DFT results

Crystal, Space group, Case, Functional, Remark, Result
anatase TiO2, I41/amd, "vanadium (V, which isn't a vacancy) on Ti's site, charge -1, spin 1, about C2v symmetry, nucleus: O with 2 Ti at 1.88 to 1.95 Å and 1 V at 1.97 Å, 1.97 Å from the atom with the most spin, mean of 2 alike", HSE, -, ¹⁷O hyperfine coupling (Axx + Ayy + Azz)/3 4.79 MHz; ¹⁷O anisotropic hfi parameter (A∥ − a)/2 -0.66 MHz; spin-up minus spin-down electron count in the atom's Voronoi cell 0.006 electrons; s-orbital spin population in the atom's PAW sphere -0.001 electrons; Np↑ − Np↓ in the atom's PAW sphere -0.013 electrons
HfO2, Pca21, "C on O's site next to C on O's site, charge +1, spin 1/2, on the O site with 4 Hf at a mean 2.18 Å and the O site with 4 Hf at a mean 2.18 Å, about C1 symmetry, nucleus: O with 3 Hf at 2.05 to 2.12 Å, 2.7 Å from the atom with the most spin", r2SCAN on HSE06 geometries, the electron may be partly the host's own; in a test radical the isotropic part was over 25% off the all-electron value, ¹⁷O hyperfine coupling (Axx + Ayy + Azz)/3 -10.7 MHz; ¹⁷O anisotropic hfi parameter (A∥ − a)/2 -4.14 MHz